First-principles data

vdW-DF-cx run on germanium(IV) sulfide, two-dimensional structure finished: electron affinity χ = 3.9 eV